AlGaN₂ (space group #26) was studied in MACE-MPA-0 (machine-learned potential), where its energy of mixing from GaN and AlN in the P63mc structure equals 1.116 meV/atom.
Within PBE+D3(BJ), AlGa₇N₈ (space group #156) (remark: doubtful: it includes the strain energy of another functional's geometry) is found to have an energy of mixing from GaN and AlN in the P63mc structure of 1.493 meV/atom.
Al₅GaN₆ (space group #157) was studied in WC, where its energy of mixing from GaN and AlN in the P63mc structure equals 0.149 meV/atom.
Al₃GaN₄ (space group #186) was studied in PBE+D3(BJ) (remark: doubtful: it includes the strain energy of another functional's geometry), where its energy of mixing from GaN and AlN in the P63mc structure equals 1.319 meV/atom.